r2SCAN predicts that a Zn atom (bonded to 4 O; 2.66 Å from the defect) at an O vacancy holding two H (charge 0; as two H on metals; the missing O was bonded to 4 In; nearest metals In at 2.2 Å, In at 2.3 Å, In at 2.4 Å, In at 2.8 Å and Zn at 3.0 Å) in amorphous oxide with a metal composition of In:Ga:Zn = 2:1:3 (remark: not checked against measurements; a learned potential made the glass; with the core hole its sign may differ) has an initial-state contribution to the Zn 1s binding energy shift from the average over Zn atoms in the defect-free film of -0.06 eV and an initial-state ΔBE(Zn 1s) vs. the same atom without the defect of -0.06 eV.